Simulation summary

Crystal & Symmetry & System & Theory & Remark & Result \\
\hline
WCrS6 & P4/nmm & - & LAK & doubtful: it includes the strain energy of another functional's geometry & formation energy 0.05 eV per atom \\
Cs5AuAsP & R-3m & R-3m order with 0% unlike pairs & DFT (r2SCAN) & - & formation energy -0.50 eV per atom \\
auric chloride & P2_1/c & at p = 0.5 GPa & GW (G₀W₀@PBEsol) & - & theoretical band gap 2.71 eV \\
Co3Si2 & R-3m & - & PBEsol+DMFT & - & largest lasting moment of a d shell in the paramagnet 0.214 μB; largest instantaneous moment of a d shell 1.380 μB; mass enhancement of the quasiparticles 1.469 \\
W2Mo3Ni & Cm & - & TASK & - & density of states within about 0.2 eV of the Fermi level 0.738 states/eV per atom \\
MgPbHg6Se8 & Pm & keeping the CdPbHg6Se8 lattice & hybrid DFT (HSE06) & - & theoretical band gap 0.65 eV \\
Si3GeC6 & Cm & +1.2% uniaxial strain along [100] & hybrid DFT (HSE06) & - & theoretical smallest direct gap 1.796 eV; median energy of the optical transitions 7.971 eV \\
Ag2In5 & C2/m & - & DFT (LDA) & - & density of states within about 0.2 eV of the Fermi level 0.408 states/eV per atom \\
C3Si7 & Cm & ε_biax = +2.4% in the (001) plane & DFT (r2SCAN) & doubtful & energy relative to the unstrained cell 14.49 meV/atom \\
Cr2TaMoC4 & Pmm2 & uniaxial strain ∥ [010]: +1.5%, transverse dimensions constant & MACE-MPA-0 (machine-learned potential) & - & energy relative to the unstrained cell 4.162 meV/atom; uniaxial stress, positive in tension 9.075 GPa \\
Ti4FeNi3 & P4/mmm & - & DFT-PBEsol & - & theoretical band gap 0.00 eV \\
La2In2O4I3Br & I4mm & - & r2SCAN+D3(BJ) & - & formation energy -2.20 eV per atom \\
Hg2Be4SeTe5 & P3m1 & - & DFT (r2SCAN) & - & shear modulus (Hill average) 22.31 GPa; Young's modulus (Hill average) 58.57 GPa; elastic constant C11 80.77 GPa; elastic constant C12 32.95 GPa; elastic constant C13 31.55 GPa \\
TlIF6 & R-3m & - & DFT-PBEsol & - & hole mass (harmonic mean over directions) 4.330 m_e \\
La3Ru2NiSn3 & P-62m & - & DFT-PBEsol & - & theoretical band gap 0.00 eV \\
Ce4CuPt3In2 & Amm2 & - & DFT-PBEsol & - & elastic Debye temperature 222.8 K \\
Lu2C & P-3m1 & - & rMS-RPBEl & - & formation energy -0.34 eV per atom \\
BaY2Se3 & P-3m1 & P-3m1 ordering & DFT (LDA) & doubtful: it includes the strain energy of another functional's geometry & formation energy -1.92 eV per atom \\
Mg3ZnSTeSe2 & Amm2 & on the lattice of Cd3ZnSTeSe2 & vdW-DF2 & - & shear modulus (Hill average) 12.93 GPa; Young's modulus (Hill average) 33.05 GPa; Poisson's ratio (Hill average) 0.279; longitudinal speed of sound in a polycrystal 3.726 km/s; transverse speed of sound in a polycrystal 2.065 km/s \\
Ni2CuSe6 & C2/m & - & r2SCAN+rVV10 & - & density of states within about 0.2 eV of the Fermi level 0.446 states/eV per atom \\
NbPtIn & P-62m & - & DFT (LDA) & - & density of states within about 0.2 eV of the Fermi level 0.820 states/eV per atom \\
carbon diselenide & P4_2/mnm & at p = 4 GPa & HSE06+D3 & - & lattice constant a 5.010 Å; lattice constant c 5.624 Å; density 3.998 g/cm³; mean distance to the nearest neighbour 1.678 Å; shortest distance from Se to its first shell of neighbours 1.678 Å; longest distance from Se to its first shell of neighbours 1.678 Å \\
Pb2ZrSnO6 & Pm & +0.75% biaxial strain in the (001) plane & DFT (r2SCAN) & - & theoretical band gap 3.00 eV \\
C5H9NO6S & P-1 & - & rVV10 & doubtful & hole mass (harmonic mean over directions) 5.013 m_e \\